[r²SCAN] Lu4Pd3PtP4 (space group Fmm2): calculated VBM–CBM gap = 0.0 eV
[r²SCAN] CdAu2Sn (space group Pm, #6): crystallographic density D_x = 12.38 g/cm³, mean NN distance = 2.816 Å, unit-cell edge length a = 3.654 Å, b = 4.271 Å, c lattice constant = 5.661 Å, lattice parameter β (conventional cell) = 108.4 degrees
[GGA-PBEsol] BaLa3Pd (space group Pm-3m, #221): calculated VBM–CBM gap = 0.0 eV
[PET-OMAD-S (machine-learned potential)] TiPt2Cu (space group I4/mmm) (remark: without LO-TO splitting): maximum zone-center phonon frequency (no LO-TO splitting) = 237 cm⁻¹